First-principles data

formula	symmetry	case	theory	remark	result
Bi2SO6	Cmce	-	MACE-MPA-0 (machine-learned potential)	-	lowest ω_opt(Γ) (< 0 if imaginary) -626.2 1/cm
TiIrGe	P-6m2	-	r2SCAN	-	elastic stiffness c13 82.76 GPa; elastic stiffness c33 350.2 GPa; elastic stiffness c44 62.59 GPa; Poisson's ratio νH in the Hill approximation 0.328; polycrystalline longitudinal sound velocity 5.242 km s⁻¹; speed of sound (shear waves, polycrystal) 2.654 km s⁻¹
Rh5Fe	P4/mmm	-	PBEsol	not the ground state	mean atomic volume 13.1 Å3/atom
Nb3Co2Rh	Cm	at 3 GPa	PET-OMat-S (machine-learned potential)	-	mean atomic volume 14.7 Å3/atom
KMg4As3	R-3m	-	HSE06	-	electron effective mass m* 0.15 mₑ
CoNi7	I4/mmm	-	LDA	-	magnetic moment 0.74 μB/atom
TbTe	Fm-3m	+2% equibiaxial strain in (110), other strain components zero	HSE06	-	maximum atom-resolved spin moment 5.992 μB
AlBrI2	P-1	at 4 GPa	PET-OMat-S+D3(BJ) (machine-learned potential)	-	mean atomic volume 30.3 Å3/atom